When the (01$\bar{1}$5) facet of rhombohedral Al$_{2}$CO (aluminum monoxycarbide) (R$\bar{3}$m) is calculated with r²SCAN, the surface energy per unit area is 1.75 J m⁻².